First-principles data

r2SCAN meta-GGA gives intermetallic ZrCuIn in F-43m, No. 216 a bulk elastic modulus of 110 GPa.